Computed values

* Ag₂SnSTeSe (space group Cc): PBEsol average volume per atom 27.3 Å³ per atom
* ZrVAg (space group P4/nmm), under 7.5 GPa pressure: PBEsol average volume per atom 16.3 Å³ per atom
* MgBeC₄ (space group Cmmm): r2SCAN average volume per atom 11.3 Å³ per atom
* K₃AuSeS (space group R3c): PBEsol (remark: without LO-TO splitting) highest-frequency Γ mode without LO–TO splitting 343 1/cm